First-principles data

TiCoAl in P63/mmc, (10-10) surface, 10.8 Å film
functional: SG4
average DOS within approximately ±0.2 eV of the Fermi level: 0.536 states/eV per atom

Ga2AlPAs2 in C2, point defect V_As[0] (site 3 of 4), simulation box of 48 atoms
functional: DD-r2SCANH
theoretical HOMO-LUMO energy gap ΔEHL: 0.849 eV
net μ_spin per cell: 1 Bohr magnetons
largest atomic spin magnetic moment: 0.183 Bohr magnetons

Ga6N3P2As in Pm, point defect Zn_Ga (site 4 of 6), 1/12 substitution
functional: HSE03
average DOS within approximately ±0.4 eV of the Fermi level: 0.063 states/eV per atom

Al5NAs4 in Cm
functional: PBEsol
bulk elastic modulus: 83 GPa

Co2Ni3 in I4/mmm, (110) slab, film thickness 5.2 Å
functional: HSE06
remark: doubtful: the run may have ended in a false, metastable or unconverged electronic or spin state
magnetization M: 1.33 μB/atom

TiNi8 in I4/mmm, (110) slab, film thickness 15.8 Å
functional: PBEsol+DMFT
largest long-lived d-shell local moment in the paramagnetic state: 0.355 Bohr magnetons
instantaneous d-shell moment (maximum over sites): 1.613 Bohr magnetons
quasiparticle mass enhancement: 2.010

La2Rh3Al in R-3m, point defect La_Al[0], simulation box of 24 atoms
functional: HSEsol
average DOS within approximately ±0.4 eV of the Fermi level: 0.390 states/eV per atom

MgBeZn2Te4 in Pm
functional: vdW-DF3-opt1
remark: doubtful: it includes the strain energy of another functional's geometry
enthalpy of formation: -0.49 eV per atom

K2PuCl6 in C2/m, (110) slab, film thickness 17.6 Å
functional: r2SCAN
largest atomic spin magnetic moment: 4.333 Bohr magnetons

Cu4Al, (110) film, roughly 12 Å in thickness, a {210} face of the cubic parent, outermost copper substituted with iridium
functional: HSE06
work function φ: 4.65 eV

Sc2TeSe in P-6m2
functional: PBEsol
elastic stiffness constant C13: 70.05 GPa
elastic stiffness constant C33: 135.9 GPa
elastic stiffness constant C44: 73.05 GPa
Poisson's ratio from the Hill-averaged bulk and shear moduli: 0.261
vL (polycrystal): 4.999 km s⁻¹
transverse wave speed cT in a polycrystalline solid: 2.843 km s⁻¹

Hg2Zn3S4Se in Cm, (010) slab, film thickness 3.9 Å
functional: r2SCAN+D4
electron affinity (EA): 3.76 eV